Calculated properties

optB88-vdW//rev-vdW-DF2 gives CH2CH(C)C(CCH)CHC(ads) → CH2CHC(CCH)CHC(ads) + C(ads) on Ru(10-15) (remark: not checked against measurements) a surface reaction energy ΔE, each adsorbate in its own cell of -0.98 eV.

rev-vdW-DF2 predicts that the reaction Mo(N(CH3)2)3* → Mo(N(CH3)2)2* + N(CH3)2* on Mo(321) (remark: this method puts whole depositions too far uphill) has a surface reaction energy ΔE, each adsorbate in its own cell of -1.23 eV.

optB88-vdW//r²SCAN+rVV10 gives the reaction Ru(chd)(CO)3 → Ru(chd)(CO)2* + CO (Ru(chd)(CO)3 = tricarbonyl(1,3-cyclohexadiene)ruthenium) at a full inhibitor layer of butylphosphonic acid (bound by BuPO3H2 + OH* → PC4H10O3* + H2O; 3.4 per nm²), less one molecule per cell, on amorphous SiO2 with 4.1 OH/nm² (simulation cell cross-section 1.45 nm²) (remark: not checked against measurements; one patch of a glass that a learned potential made; the slab has a lower form) an adsorbed-product state energy with respect to the isolated reactants of 0.64 eV and a reaction energy from the separated reactants to the separated products of 0.85 eV.